{"compound": "GaNb", "space_group": "#63", "method": "GGA-PBEsol", "bulk modulus B0 [GPa]": 171}
{"compound": "GeSbTe3", "space_group": "#11", "system": "at 2 GPa", "method": "DFT-LDA", "lowest zone-center optical phonon frequency (negative if imaginary) [cm⁻¹]": 44.29}
{"compound": "SnCuPd2", "space_group": "#139", "system": "-4.5% biaxial strain in the (010) plane, other dimensions held", "method": "r2SCAN meta-GGA", "average DOS within approximately ±0.2 eV of the Fermi level [states/eV per atom]": 0.340, "mean Fermi velocity ⟨vF⟩ [10⁵ m/s]": 8.935, "total energy per atom referenced to zero strain [meV per atom]": 76.00, "average in-plane stress (σxx + σyy)/2 (tensile > 0) [GPa]": -20.05}
{"compound": "Cd3Be3S5Se", "space_group": "#156", "method": "MS2", "calculated direct band gap [eV]": 1.673}